compound, case, method, remark, energy difference ΔE with respect to the polar phase [meV per 5-atom cell]
α-In2Se3-type monolayer of AlInSe3 (Se-Al-Se-In-Se from the bottom), "AbBaC polar variant clamped to the reference lattice, the reference being the polar form with tetrahedral metal at the bottom", DFT-LDA, not checked against measurements, -2.39